First-principles data

Within r2SCAN+D3(BJ), a sheet of HfSn2Se6 (P-31m) (3 layers) is found to have a VBM depth below vacuum of 6.40 eV.

A film with its surfaces parallel to the (001) planes of CsGaHg$_2$Se$_4$ (thickness ≈ 9 Å, indices referred to the ordered cell, Cd substituted for the outermost Hg) was studied in DFT-HSE06, where its VBM depth below vacuum equals 6.14 eV.

Within DFT-PBEsol, the (100) surface of SrCaGe (P4/nmm) (12.2 Å film) is found to have a VBM depth below vacuum of 2.88 eV.

A tellurium substitutional on selenium (TeSe) in a sheet of Ni$_2$S$_3$Se (site fraction 1/6) was studied in HISS (remark: doubtful), where its VBM depth below vacuum equals 5.91 eV.

The (010) surface of Cs$_2$LiSb (Cmcm) (13.1 Å slab) was studied in DFT-PBEsol, where its VBM depth below vacuum equals 2.64 eV.

Within DFT (LDA), the (100) surface of PbO$_2$ (lead dioxide) (C2/m) (7.8 Å slab) is found to have a VBM depth below vacuum of 7.81 eV.

The (100) surface of ZnP$_2$ (zinc diphosphide) (Pna2$_1$) (18.4 Å slab) was studied in PBEsol+D3(BJ), where its VBM depth below vacuum equals 5.02 eV.

Within DFT-PBEsol, the (11$\bar{2}$0) surface of BeSe$_4$Zn$_3$ (R3m) (3.9 Å slab) is found to have a VBM depth below vacuum of 5.94 eV.